First-principles data

LaNi$_{5}$P$_{3}$ (space group #63) by HSE → computed band gap 0.0 eV
NiSb2 (space group Pnnm) by r²SCAN → calculated density 7.92 g/cm^3, signed distance to the hull of all other phases (positive above) -22 meV atom⁻¹, cohesive energy 3.44 eV atom⁻¹, density of states at the Fermi energy 0.42 per eV per atom [expt.: density = 8.01 g/cm³ (marcasite, from X-ray cell)]
AgMnCl$_{3}$ (space group #161) by r²SCAN → calculated density 4.05 g/cm^3, signed distance to the hull of all other phases (positive above) 15 meV atom⁻¹, cohesive energy 3.21 eV atom⁻¹
YFe$_{4}$Ni$_{8}$ (space group #139) by r²SCAN → formation energy from the elements -0.2 eV atom⁻¹